Formula, Functional, Nearest-neighbor Hf-Hf distance [angstrom], Hf-O distance of closest approach [angstrom], Nearest-neighbor O-O distance [angstrom]
(-131) twin boundary in m-HfO2, DFT (r2SCAN), 3.20, 1.99, 2.45